tetragonal Mg2ZnY2Mn (I4mm) / PET-OMat-S (machine-learned potential) (remark: doubtful: the cell and its end members may not have kept one structure) / ΔH_mix relative to Mg3Y2Mn (P4/mmm) and Zn3Y2Mn (P4/mmm): 17.74 meV per atom